Simulation summary

Formula	Space group	Case	Theory	Remark	Result
an extra Rh atom in borosilicate glass with four B to 15 Si	-	Fermi level at mid-gap	DD-PBE0 on r²SCAN geometries	not checked against measurements; the glass is a bond-switching model	energetically favored charge state 1 e
F-covered monoclinic ZrO₂(1̄11), 18.0 F atoms/nm²	-	reaction Zr(N2H4)* + 4 F* → Zr vacancy + ZrF4(N2H4)(g) at a top Zr atom (originally bonded to 6 F; already out on the surface, 6.4 Å from its lattice site), in a rebuilt form of the surface, 1.33 nm² cell	RPBE//r²SCAN+rVV10	not checked against measurements; a state may be metastable; includes a rearrangement of the surface; the surface has many rebuilt forms, and lower ones may exist; the surface is metastable, as it has a lower form	energy to desorb the etch product -0.28 eV
LiNbO3-type lithium metatantalate	-	Cuᵢ defect	r²SCAN	the guest may have taken a host atom's site	net atomic charge of Cu from Bader analysis, defect charge state +3 1.47 e; net atomic charge of Cu from Bader analysis, defect charge state +2 1.25 e; net atomic charge of Cu from Bader analysis, defect charge state +1 0.80 e
tetragonal MoSi₂ (moly disilicide)	I4/mmm, no. 139	vanadium at the Mo position, rich limits set by the pure elements or spontaneous vacancies, ignoring other compounds	optB86b-vdW on r²SCAN geometries	not checked against measurements; may not be converged with the cell's size	solution energy of V under Mo-rich conditions, relative to bulk V 0.13 eV; solution energy of V under Si-rich conditions, relative to bulk V -1.25 eV
amorphous GaZnO_x (Ga/Zn = 1/2)	-	O atom (neighbours Ga at 1.81 Å (which has 4 O), Zn at 1.94 Å (4 O), Zn at 2.02 Å (4 O), Zn at 2.21 Å (4 O)), defect-free, quenched sample 4	LAK ΔSCF on r²SCAN geometries	not checked against measurements; a learned potential made the glass	O 1s chemical shift in binding energy, referenced to the average of all O sites in the defect-free film 0.11 eV
COOH on Rh(111) with 9.9 preadsorbed F atoms per nm²	-	1.01 nm² cell	rev-vdW-DF2	this method missed its lab check on clean surfaces	ΔE_form with H₂O, CH₄ and H₂ gases as the energy reference 1.12 eV; ΔE_ads relative to the clean surface (positive = weaker adsorption) -0.04 eV
aqueous cleavage of the Si-O bond of Si(OH)3-OB(OH)3⁻ (a cluster model of borosilicate glass) by water (helped by NH3)	-	3 further explicit waters, etchant at 1 mol/L, associative path	ωB97M-V/SMD//B3LYP-D4	this method missed its lab check; in ωB97M-V/SMD it lies below a neighboring minimum, so is no barrier from that side	ΔG(separated reactants → TS2) at 25 °C (H transfer) 54.8 kJ mol⁻¹
Eu-doped polar orthorhombic HfO₂ (Pca2₁) with Eu on 12.5% of cation sites and charge-compensating vacancies on 3.12% of O sites	-	stress-free, one quasi-random Hf28Eu4O62 cell, uniform polarization reversal with oxygen crossing the cation planes, through Pbcm	r²SCAN+rVV10	this method missed its lab check; real films switch at far lower fields	intrinsic coercive field for forward switching, from the steepest slope of the energy path 21.6 MV/cm; intrinsic Ec from the steepest slope of the path (backward) 30.6 MV/cm